{"formula": "Bi2SeTe2", "case": "free-standing 2D crystal, bilayer, parallel stacking, Te over Bi", "xc": "HSE06 hybrid DFT", "ionization energy [eV]": 5.39}
{"formula": "ordered In0.5Ga0.5Se", "case": "free-standing 2D crystal, bilayer, parallel stacking, Se over In", "xc": "DFT-LDA", "remark": "doubtful", "ionization energy [eV]": 5.89}
{"formula": "tungsten disulfide (WS2)", "case": "free-standing 2D crystal", "xc": "r2SCAN meta-GGA", "ionization energy [eV]": 5.88}
{"formula": "BiSbSe2Te", "case": "free-standing 2D crystal, bilayer, 180° twist, Se on top of Sb", "xc": "PBE+D3(BJ)", "ionization energy [eV]": 5.28}
{"formula": "platinum dioxide (PtO2)", "case": "free-standing 2D crystal, 180°-twisted bilayer with O directly above non-interfacial O", "xc": "PBE+D3(BJ)", "ionization energy [eV]": 6.99}
{"formula": "ordered AlSe0.5S0.5", "case": "free-standing 2D crystal, bilayer, parallel stacking, Se over Al", "xc": "PBE+D3(BJ)", "remark": "doubtful", "ionization energy [eV]": 5.82}
{"formula": "Bi2Se2Te", "case": "free-standing 2D crystal", "xc": "LAK", "ionization energy [eV]": 6.18}
{"formula": "AsSbSe2Te", "case": "sheet, two layers, turned 180°, Se over As", "xc": "HSE06@PBE", "remark": "doubtful", "ionization energy [eV]": 5.36}
{"formula": "MoSe2", "case": "sheet", "xc": "PBE+D3(BJ)", "ionization energy [eV]": 5.29}
{"formula": "BiSbSTe2", "case": "sheet, two layers, turned 180°, Te over Sb", "xc": "PBE+D3(BJ)", "remark": "doubtful", "ionization energy [eV]": 4.93}
{"formula": "WSSe", "case": "sheet, two layers, turned 180°, S over a hollow", "xc": "r²SCAN+rVV10", "remark": "doubtful", "ionization energy [eV]": 4.56}
{"formula": "platinum diselenide (PtSe2)", "case": "free-standing 2D crystal, parallel bilayer, Se-on-Se stacking", "xc": "DFT-LDA", "ionization energy [eV]": 5.55}
{"formula": "ordered In0.5Ga0.5Te", "case": "free-standing 2D crystal", "xc": "PBEsol+D4", "remark": "doubtful", "ionization energy [eV]": 5.17}
{"formula": "ordered AlTe0.5Se0.5", "case": "free-standing 2D crystal, bilayer, parallel stacking, Se over Al", "xc": "DFT-LDA", "remark": "doubtful", "ionization energy [eV]": 5.10}
{"formula": "BeSiCS", "case": "free-standing 2D crystal", "xc": "HSE06@PBE", "remark": "doubtful", "ionization energy [eV]": 5.38}
{"formula": "gallium selenide (GaSe)", "case": "free-standing 2D crystal, bilayer, 180° twist, Se above a hollow site", "xc": "PBE+D3(BJ)", "ionization energy [eV]": 5.43}
{"formula": "PbSe", "case": "sheet, two layers, turned 180°, Pb over Pb", "xc": "DFT-LDA", "remark": "doubtful", "ionization energy [eV]": 6.14}
{"formula": "molybdenum disulfide (MoS2)", "case": "free-standing 2D crystal, double layer, interlayer rotation 180°, S–S eclipsed across the interface", "xc": "DFT-LDA", "ionization energy [eV]": 5.90}
{"formula": "CdI2", "case": "sheet, two layers, parallel, I over a deeper I", "xc": "HSE06@PBE", "ionization energy [eV]": 6.82}
{"formula": "PbBi2Te4", "case": "free-standing 2D crystal, bilayer, parallel stacking, Te over Bi", "xc": "rev-vdW-DF2", "ionization energy [eV]": 5.30}
{"formula": "ordered In0.5Ga0.5S", "case": "free-standing 2D crystal, double layer, interlayer rotation 180°, S–S eclipsed across the interface", "xc": "PBEsol+D3(BJ)", "remark": "doubtful", "ionization energy [eV]": 6.33}
{"formula": "indium monoselenide (InSe)", "case": "free-standing 2D crystal, parallel bilayer, Se-on-Se stacking", "xc": "PBE+D3(BJ)", "ionization energy [eV]": 5.73}
{"formula": "Sb2SeTe2", "case": "sheet, two layers, parallel, Te over Te", "xc": "r²SCAN+D3(BJ)", "remark": "doubtful", "ionization energy [eV]": 5.37}
{"formula": "copper(I) iodide (CuI)", "case": "free-standing 2D crystal, bilayer, parallel stacking, I over Cu", "xc": "r²SCAN+D3(BJ)", "ionization energy [eV]": 4.94}
{"formula": "Ge2SbScSe5", "case": "free-standing 2D crystal", "xc": "DFT-LDA", "remark": "doubtful", "ionization energy [eV]": 4.98}
{"formula": "InGaSTe", "case": "free-standing 2D crystal, bilayer, 180° twist, S above a hollow site", "xc": "r²SCAN+D3(BJ)-ATM", "remark": "doubtful", "ionization energy [eV]": 4.88}
{"formula": "BiSbTe3", "case": "free-standing 2D crystal, two stacked monolayers, same orientation, tellurium above deeper-lying tellurium", "xc": "PBE+D3", "remark": "doubtful", "ionization energy [eV]": 4.88}
{"formula": "titanium diselenide (TiSe2)", "case": "free-standing 2D crystal, bilayer, parallel stacking, Se over Ti", "xc": "HSE06 hybrid DFT", "remark": "doubtful", "ionization energy [eV]": 6.52}
{"formula": "tungsten diselenide (WSe2)", "case": "free-standing 2D crystal, bilayer, parallel stacking, Se over W", "xc": "rev-vdW-DF2", "remark": "doubtful", "ionization energy [eV]": 5.26}
{"formula": "BN", "case": "sheet, two layers, turned 180°, N over B", "xc": "r²SCAN+rVV10", "ionization energy [eV]": 6.08}
{"formula": "Ge2SbBiSe5", "case": "sheet, two layers, turned 180°, Se over Sb", "xc": "r²SCAN+rVV10", "remark": "doubtful", "ionization energy [eV]": 5.18}
{"formula": "indium monosulfide (InS)", "case": "free-standing 2D crystal", "xc": "optB88-vdW", "ionization energy [eV]": 6.73}